Simulation summary

We ran DFT-PBEsol on a (10-10) thin film of Mg3Y3Zn2Al (about 13 Å thick (on the ordered crystal's own axes), with Gd for the outermost Y) and found that its DOS within ~0.2 eV of E_F is 1.354 states/eV per atom, its spin polarization P close to the Fermi level is -39.03 % and its largest atomic spin magnetic moment is 7.069 μB.
When the (101) surface of Nb3IrPt2 in P4/mmm (10.9 Å film) is calculated with r²SCAN+SOC, the DOS within ~0.2 eV of E_F is 0.860 states/eV per atom.
We ran DFT (LDA) on a (1 1 0) slab of Nb2MnPd in P4/mmm, tetragonal (8.1 Å film) and found that its DOS within ~0.2 eV of E_F is 0.887 states/eV per atom.
We ran DFT (r2SCAN) on the (110) surface of CoGa2Al6 in Immm (13.5 Å film) and found that its DOS within ~0.2 eV of E_F is 0.215 states/eV per atom.
When a (1 1 1) slab of fcc Ni (14.0 Å film) is calculated with DFT-PBEsol, the DOS within ~0.2 eV of E_F is 1.733 states/eV per atom, the spin polarization P close to the Fermi level is -80.61 % and the largest atomic spin magnetic moment is 0.671 μB.
When the (100) surface of MnNi5 in Cmmm (5.2 Å film) is calculated with vdW-DF2, the DOS within ~0.2 eV of E_F is 1.724 states/eV per atom, the spin polarization P close to the Fermi level is -36.42 % and the largest atomic spin magnetic moment is 3.648 μB.
When a (11-20) slab of Nb2CSb in R-3m, rhombohedral (9.8 Å film) is calculated with r²SCAN+SOC, the DOS within ~0.2 eV of E_F is 0.620 states/eV per atom.
When a (0 1 0) slab of ScWO4 in Cmmm, orthorhombic (13.9 Å film) is calculated with DFT (r2SCAN), the DOS within ~0.2 eV of E_F is 0.420 states/eV per atom.